Crystal	Case	Method	Remark	Result
a-InGaZnO4 (cooling rate 270 K/ps)	O atom (neighbours Ga at 1.83 Å (which has 4 O), Zn at 2.07 Å (4 O), Zn at 2.07 Å (3 O), In at 2.14 Å (6 O); 3.06 Å from the defect) at an O vacancy (charge +2; the missing O was bonded to 1 In, 1 Ga and 1 Zn; nearest metals Zn at 2.1 Å, In at 2.5 Å, Ga at 3.0 Å, Ga at 3.1 Å and Ga at 3.5 Å)	DFT (r2SCAN)	not checked against measurements; a learned potential made the glass; without the cell's charged background, about 0.2 eV higher per unit of positive charge; with the core hole its sign may differ	initial-state O 1s core-level shift (CLS) from the mean O binding energy in the defect-free film 0.39 eV; change in the atom's initial-state O 1s binding energy on introducing the defect 1.14 eV
amorphous oxide with a metal composition of In:Ga:Zn = 5:1:3	O atom (neighbours Zn at 1.98 Å (which has 4 O), In at 2.08 Å (5 O), In at 2.12 Å (5 O)), defect-free quenched configuration #4	DFT (r2SCAN)	not checked against measurements; a learned potential made the glass	initial-state O 1s core-level shift (CLS) from the mean O binding energy in the defect-free film -0.56 eV
amorphous oxide with a metal composition of In:Ga:Zn = 5:1:6	O atom (bonded to 1 In and 3 Zn; 2.89 Å from the defect) at an O vacancy (charge +2; the missing O was bonded to 1 In, 1 Ga and 2 Zn; nearest metals In at 2.2 Å, Zn at 2.6 Å, Zn at 2.8 Å, Ga at 2.9 Å and Zn at 3.0 Å)	DFT (r2SCAN)	not checked against measurements; a learned potential made the glass; the structure isn't a minimum in HSE06; without the cell's charged background, about 0.2 eV higher per unit of positive charge; with the core hole its sign may differ	initial-state O 1s core-level shift (CLS) from the mean O binding energy in the defect-free film 0.40 eV; change in the atom's initial-state O 1s binding energy on introducing the defect 0.41 eV
amorphous oxide with a metal composition of In:Ga:Zn = 1:3:2	O atom (bonded to 1 Ga and 2 Zn; 3.56 Å from the defect) at interstitial H (charge +1; as a hydroxyl; nearest metals Ga at 2.4 Å, Ga at 2.5 Å, Ga at 2.5 Å, Ga at 2.7 Å and In at 3.2 Å)	DFT (r2SCAN)	not checked against measurements; a learned potential made the glass; without the cell's charged background, about 0.2 eV higher per unit of positive charge; with the core hole its sign may differ	initial-state O 1s core-level shift (CLS) from the mean O binding energy in the defect-free film 0.15 eV; change in the atom's initial-state O 1s binding energy on introducing the defect 0.57 eV